Simulation summary

gaseous TiH3 was studied in ωB97M-V//PBE0-D3(BJ), where its ground-state spin multiplicity equals 2.

Within LAK + Boltzmann transport with a constant relaxation time, pararammelsbergite (NiAs2) (r²SCAN geometry, a < b < c setting) (remark: the same calculation in r2SCAN missed its lab check on Hall coefficients for a constant mean free path; a component's sign depends on the scattering that is assumed) is found to have an ordinary weak-field Hall coefficient at 295 K (negative if electron-like) (field along a) of -15.1 ×10⁻¹⁰ m³/C, an ordinary weak-field Hall coefficient at 295 K (negative if electron-like) (field along b) of 6.37 ×10⁻¹⁰ m³/C, an ordinary weak-field Hall coefficient at 295 K (negative if electron-like) (field along c) of 4.47 ×10⁻¹⁰ m³/C and an ordinary weak-field Hall coefficient at 295 K (negative if electron-like) (averaged over directions) of -1.42 ×10⁻¹⁰ m³/C.

a shorted FeCAP made of (111)-oriented Pca21 Hf0.5Zr0.5O2 and Ru(0001) electrodes (6 cation planes thick, ordered alloy, hcp Ru strained to fit the film, abrupt single-domain model, polarization counted from cubic fluorite, with 1/2 O added for each outermost cation at its top interface, polarized away from the top interface, at the interface that the polarization points toward) was studied in r2SCAN+rVV10 (remark: not checked against measurements), where its areal density of contacts from the film's O to the electrode's Ru equals 6.6 per nm², its shortest length of contacts from the film's O to the electrode's Ru equals 2.04 Å, its mean length of contacts from the film's O to the electrode's Ru equals 2.09 Å, its areal density of contacts from the film's Zr to the electrode's Ru equals 17.7 per nm², its shortest length of contacts from the film's Zr to the electrode's Ru equals 2.97 Å and its mean length of contacts from the film's Zr to the electrode's Ru equals 3.42 Å.

The etch step (*Ge)(*GeH)(*Si)SiH + H2O(g) → (*GeH)(*Si)SiH(OH) + *GeH (H2O breaking the Si-Ge back bond) on H-covered Si0.5Ge0.5(100) surface (2×1, 1 H on each dimer atom) (attack on the 2.40 Å bond of Si, initial distances to H, Si, Ge and Ge of 1.49, 2.36, 2.40 and 2.45 Å respectively, 1.22 nm² slab cell) was studied in transition-state theory on r2SCAN+rVV10 (remark: this method missed its lab check on barriers; one random arrangement of the alloy), where its log10 of the rate of crossing the barrier in s⁻¹ (from the gas at 1 Torr, per free site, 25 °C) equals -16.9, its log10 of the rate of crossing the barrier in s⁻¹ (from the gas at 1 Torr, per free site, 250 °C) equals -8.7, its log10 of the rate of crossing the barrier in s⁻¹ (from the gas at 1 Torr, per free site, 600 °C) equals -4.2, its log10 of the rate constant of crossing the barrier in s⁻¹ (from the adsorbed state, 25 °C) equals -11.7 and its log10 of the rate constant of crossing the barrier in s⁻¹ (from the adsorbed state, 250 °C) equals -2.2.

A Li_Al center in NiAl (space group Pm-3m) (rich conditions defined by equilibrium with the elemental solids or by vacancy formation energies falling to zero, other intermetallic or compound phases disregarded) was studied in r²SCAN (remark: not checked against measurements), where its solution energy (Ni-rich, Li from bulk Li) equals -0.23 eV and its solution energy (Al-rich, Li from bulk Li) equals 0.83 eV.

Within B2GP-PLYP-D3(BJ)//ωB97X-D3(BJ), the gas-phase dissociative electron attachment e⁻ + Pt(acac)2 → Pt(acac)⁻ + acac (acac: acetylacetonato) (remark: not checked against measurements) is found to have a thermochemical threshold energy at 0 K of 3.85 eV.

C2H6 adsorbed on a freestanding MoS2 monolayer with one S vacancy per 16 top-layer S sites (0.72 intact molecules per nm²) was studied in ωB97M-V//r2SCAN+rVV10 (remark: not checked against measurements), where its adsorption energy (negative if bound) equals -0.30 eV.

Within HSE06 on r2SCAN geometries, 1.0×10²¹ cm⁻³ Ge-doped SiC (polytype 4H, P63mc, C-site dopant fraction 2.08%) (r2SCAN cell dimensions of the dopant-free crystal, periodic neutral dopants, k site 4-fold coordinated by Si, local point group 3m, spin-orbit effects excluded) (remark: not checked against measurements; another form is close in energy, and other methods may prefer it) is found to have a mean energy of the Ge p level in the valence band (above the valence band edge) of -0.27 eV, a bottom of the Ge p level in the valence band (above the valence band edge) of -0.29 eV, a top of the Ge p level in the valence band (above the valence band edge) of -0.25 eV, a filling of the Ge p level in the valence band of 100 % and a share on Ge of the Ge p level in the valence band of 26 %.

Interstitial H (charge -1; 0.6 Å into the amorphous SiO2 from the interface at the Si face (0001) of 4H-SiC; nearest its centre are H at 0.0 Å, Si at 1.5 Å and O at 2.7 Å) in a stack of SiO2/4H-SiC (polar faces) was studied in PBEsol on HSE06 geometries (remark: atoms' shifts narrowly missed their lab check; one small model of the interface), where its initial-state Si 2p binding-energy shift caused by the defect (one atom 3.4 Å from the defect's centre) equals -0.43 eV.

gaseous PtOCl⁺ (triplet, cation of: chlorooxoplatinum) was studied in B2GP-PLYP-D3(BJ)//ωB97X-D3(BJ) (remark: the singlet is spin-contaminated, so the true gap is probably about twice this), where its electronic energy of the singlet relative to the triplet equals 0.43 eV.

The band of the antisymmetric Si-C stretch of CH3 bonded to Si (mixed with the rock of CH3 bonded to Si; 2 modes per cell) at the reacting site after the step N-H* + SiMe3(NMe2) → N-SiMe3* + HNMe2 on Si(100)-(2×1) surface made up of H–Si–Si–NH2 dimers with all NH2 groups on one side of the row (A_cell = 1.2 nm²) was studied in PBEsol (remark: the product may have lower forms), where its harmonic wavenumber (intensity-weighted mean) equals 672 cm-1.

Within PBEsol, La:HfO2 (polar Pca2_1, 12.5% cation substitution, dopants clustered on adjacent sites, compensating vacancies on 3.12% of O sites) (unstrained Hf28La4O62 supercell) (remark: not checked against measurements; the polar phase is strongly distorted) is found to have a lattice constant a of 5.239 Å, a lattice constant b of 5.112 Å and a lattice constant c of 5.162 Å.

Within r²SCAN, a silicon dangling bond back-bonded to three silicon atoms near the interface of HfSiO4 with Si(001) (0.6 Å into the Si from interface 1, the upper (001) face of Si against HfSiO4, total charge 0, reaction: Si• + H2 → Si-H + H) (remark: one path at one site in one model; the released atom ends up bonded, not free; the products have a lower arrangement; the same calculation in HSE06 missed its lab check) is found to have an energy of the final state relative to the neutral dangling bond alone and H2 in the gas of 1.06 eV.

gaseous NbO(NH2)3 (name: triamidooxoniobium) was studied in ωB97M-V//ωB97X-D3(BJ) (remark: a structure keeps a stray imaginary mode), where its change in the cation's energy on relaxing from the neutral's geometry equals -0.23 eV.

the reaction 82/3 CuAl2(s) + [Cu(iPr-amd)]2(g) → 16/3 Al4C3(s) + 88/3 CuAl(s) + 4 AlN(s) + 17 H2(g) (iPr-amd: N,N'-diisopropylacetamidinate) was studied in RPBE//rev-vdW-DF2 (remark: this method missed its lab check, putting depositions too far uphill), where its electronic reaction energy equals -6.79 eV, its reaction free energy with each gas at 1 bar (200 °C) equals -17.88 eV, its reaction free energy with each gas at 1 bar (300 °C) equals -19.35 eV and its reaction free energy with each gas at 1 bar (400 °C) equals -20.84 eV.

Within rev-vdW-DF2, cyclo[C(CH2CH3)(O)CHCHCHCH]* → cyclo[C(CH2CH3)(O)CHCCHCH]* + H* on Rh(211) is found to have a C-H distance in the transition state (breaking bond) of 1.60 Å, a magnitude of the transition state's imaginary frequency (rigid slab) of 743 cm-1, a net Bader charge on the adsorbate in the transition state of -0.74 e and a zero-point correction to the forward barrier of -0.18 eV.

Within RPBE-D3//r2SCAN+rVV10, ZnEt2 adsorbed on Ge(100)-(2×1), with one OH and one H on each dimer, and every OH on the same side of the row (coverage 0.78 per nm², reacted: split into ZnC2H6O (with OH from the surface, on O) and C2H5 (on Ge), 1 Zn-C bond opened) (remark: not checked against measurements; other products may be lower) is found to have a reactive adsorption energy from the gas (negative if exothermic) of -1.26 eV.

An inhibitor layer of hexamethyldisilazane (bound by SiMe3(NHSiMe3) → SiC3H10N* + SiC3H9*) on bare Mo(110) (1.54 nm² cell, 0.7 molecules per nm²) was studied in r2SCAN+rVV10, where its mean length of the N-Mo bonds to the surface equals 2.20 Å, its mean Bader charge of a molecule's largest adsorbed fragment equals -0.62 e and its change in the cell's dipole moment from the uninhibited surface (positive if its positive end points outward) equals 0.81 e Å.

RuO4 adsorbed on a full inhibitor layer of aniline (bound by aniline → C6H6N* + ½ H2; 1.9 per nm²) on bare Ru(0001) (1.57 nm² cell) was studied in optB88-vdW//r2SCAN+rVV10 (remark: not checked against measurements), where its molecular adsorption energy (negative if bound) equals -4.22 eV.

Within RPBE//rev-vdW-DF2, C2H5(a) → CH3(a) + CH2(a), NiSi(111), Ni/Si termination (remark: not checked against measurements) is found to have a reaction energy (each species adsorbed separately) of -0.21 eV.

The reaction [C2H3O2]* + Mo(C6H6)2 → [C2H3O2]Mo(C6H6)* + C6H6 at a full inhibitor layer of acetic acid (bound by AcOH → C2H3O2* + ½ H2; 5.6 per nm²), less one molecule per cell, on clean (100)-oriented TiN surface (in-plane cell area 1.78 nm², pressure of the gas 10 Pa) was studied in transition-state theory on rev-vdW-DF2//r2SCAN+rVV10 (remark: not checked against measurements; from a constrained structure, not a true saddle; its electronic state is in doubt; with estimated vibrations), where its log10 of the reverse rate constant in s⁻¹ (250 °C) equals -23.1.

Within r2SCAN with HSE06 band edges, a Cu_i center in c-BN (Δμi = 0 for all elements, relative to the elemental phases) (remark: a lower state may be missing; not checked against measurements) is found to have a formation energy with Fermi level in mid gap of 13.43 eV and a most stable charge with Fermi level in mid gap of 1 e.

Within r²SCAN, an O atom (neighbours Ga at 1.86 Å (which has 4 O), Ga at 1.95 Å (4 O), In at 2.05 Å (5 O)) in amorphous InGaZnO4 of low density (4.75 g/cm³) (defect-free, quenched sample 1) (remark: not checked against measurements; a learned potential made the glass) is found to have an initial-state O 1s binding-energy shift (relative to its element's mean in the defect-free film) of 0.52 eV.

Within RPBE on rescaled r2SCAN geometries, a freestanding [010]-oriented nanowire, 0.56 nm in diameter, of TiSi (space group Pnma) (periodic Ti3Si3 cell of 6 atoms, current parallel to the wire, at 300 K) (remark: not checked against measurements) is found to have a ballistic conductance of 1.41 G₀, a ballistic conductance per cross-sectional area of 0.440 ×10¹⁵ S/m², a ratio to the bulk's ballistic conductance per area of 1.74, a ratio to the bulk's conductivity (at the same constant relaxation time) of 1.17 and a share of the ballistic conductance in the majority spin channel of 6.0 %.